Compound, Space group, Case, Theory, Remark, Result
In4GaAl2N7, #8, -, r2SCAN+rVV10, -, computed widest gap near the Fermi level 0.909 eV; computed gap between filled and empty levels 0.909 eV
TaNb5P6, #5, "neutral H(i), 36-atom cell, chemical potentials of the pure elements", r2SCAN meta-GGA, -, formation energy -0.22 eV
Sr5N2S2, #12, -, DFT-LDA, -, hole mass (harmonic mean over directions) 1.729 m_e
Mg3NiO4, #65, -, PBEsol+U, -, largest spin moment on one atom 1.733 μB
AlB3P2As2, #156, "S(P) (site 1 of 2), substituted fraction x = 1/8", HSE06 hybrid DFT, -, density of states within about 0.4 eV of the Fermi level 0.105 states/eV per atom
HfTiSe4, #7, -, r2SCAN meta-GGA, -, hole mass (harmonic mean over directions) 0.332 m_e; energy of mixing from HfSe2 and TiSe2 in the Pca21 structure 10.67 meV/atom
NaAg2PS4, #121, "As(P), substituted fraction x = 1/4", DFT (PBEsol), -, substitution energy 1.02 eV
CuZn2P2O8, #2, "neutral V(O) (site 3 of 4), calculated in a cell of 26 atoms", AM05, -, net spin moment of the cell 0.000 μB; largest spin moment on one atom 0.467 μB
Ag2Cr3TaS8, P2/m, "neutral H interstitial, 28-atom cell, from the pure elements", r2SCAN meta-GGA, not the ground state, formation energy 2.25 eV
Ba2HfFeO6, #225, "Cl(O), substituted fraction x = 1/18", DFT (PBEsol), -, substitution energy 2.04 eV
YSc4In3N8, #10, "C(N) (next to 4 In and 2 Sc), substituted fraction x = 1/16", r2SCAN meta-GGA, -, lattice constant a 7.938 Å; lattice constant b 3.266 Å; lattice constant c 8.068 Å; mean distance from the doped site to its 6 nearest neighbours 2.325 Å; change in volume per atom 0.800 %
Sc6Al2O(111) surface, #225, 10.1 Å thick layer, HSE06 hybrid DFT, -, work function 3.84 eV
CeIrAlH2, #194, "N(H), substituted fraction x = 1/12", r2SCAN meta-GGA, doubtful, net spin moment of the cell 6.014 μB
Mg3Y3Ir2Al, #157, "Ag(Ir), substituted fraction x = 1/6", AM05, -, density of states within about 0.4 eV of the Fermi level 0.640 states/eV per atom
NbCo, #194, "neutral V(Nb) (16-fold site), Nb-rich case, periodic cell with 36 atoms", r2SCAN+SOC, doubtful: it includes the strain energy of another functional's geometry, formation energy 2.73 eV
TaRuCu2, I4/mmm, "(100) surface, 5.4 Å film", HSE06 hybrid DFT, -, density of states within about 0.2 eV of the Fermi level 0.510 states/eV per atom
SrCuMnGe2(100) surface, #119, 6.3 Å thick layer, PBEsol+DMFT, -, computed band gap 0.00 eV
Y2Pt2Sn, #127, "Fe(Pt), substituted fraction x = 1/12", PBEsol+DMFT, -, largest lasting moment of a d shell in the paramagnet 2.088 μB; largest instantaneous moment of a d shell 2.442 μB
MnAlTe4, #10, "2D sheet, thickness 1 layer", optB88-vdW, -, spin polarisation near the Fermi level 16.15 %; largest spin moment on one atom 2.990 μB
vanadium tetraphosphide (VP4), #15, "(001) facet, 5.4 Å thick layer", DFT-LDA, -, density of states within about 0.2 eV of the Fermi level 0.486 states/eV per atom
PtTeSeS3, #1, -, rVV10, -, bulk modulus 33 GPa
YRu4P2(001) surface, #136, 9.4 Å thick layer, r2SCAN meta-GGA, -, computed band gap 0.00 eV
magnesium orthogermanate (Mg2GeO4), #148, -, r2SCAN meta-GGA, -, lattice constant a 14.23 Å; lattice constant c 9.578 Å
Pd8AuSn6, #148, "Pt(Pd) (12-fold site), substituted fraction x = 1/16", r2SCAN meta-GGA, -, density of states within about 0.4 eV of the Fermi level 0.374 states/eV per atom
SrIn2P2(11-20) surface, #166, 8.2 Å thick layer, r2SCAN+D3(BJ)-ATM, -, computed band gap 0.73 eV
La3Te2S, #164, -, HSE06 hybrid DFT, -, computed band gap 0.00 eV
Y2ScTe2(100) surface, #127, 12.0 Å thick layer, r2SCAN meta-GGA, -, mean distance to the nearest neighbour 3.025 Å; distance between the film's outermost nuclei 10.58 Å; shortest distance between two atoms 2.944 Å
YSc2Al6(10-10) surface, #191, 13.4 Å thick layer, DFT (PBEsol), -, work function 4.43 eV
Sr2RuCuO6, #87, -, MACE-MPA-0 (machine-learned potential), -, formation energy -1.81 eV per atom
Mg3ZrCu4, R-3m, "neutral Zr-on-Mg antisite (14-fold site), 32-atom cell", mBEEF, -, density of states within about 0.4 eV of the Fermi level 0.458 states/eV per atom
Pb2AlTaO6, #225, -, HSE06 hybrid DFT, -, computed widest gap near the Fermi level 3.759 eV; computed gap between filled and empty levels 3.759 eV
Hf8C3N2, C2/m, "S substituting for C (site 2 of 2), 1 in 6", r2SCAN+D3(BJ)+SOC, doubtful: it includes the strain energy of another functional's geometry, substitution energy 0.53 eV